r2SCAN gives Al<sub>5</sub>TiV<sub>4</sub> (P4/mmm, tetragonal) a magnetic moment per atom of 0.00 μ_B/atom.